Simulation summary

* In2AlSb3 (C222, orthorhombic): r²SCAN heat of formation -0.24 eV per atom
* Mn3Sn (P63/mmc, hexagonal): PBE heat of formation 0.11 eV per atom
* hafnium disilicide (HfSi2) (P6/mmm, hexagonal): MACE-MPA-0 (machine-learned potential) heat of formation -0.16 eV per atom
* HgZnSSe (Pmm2): WC (remark: doubtful: it includes the strain energy of another functional's geometry) heat of formation -0.43 eV per atom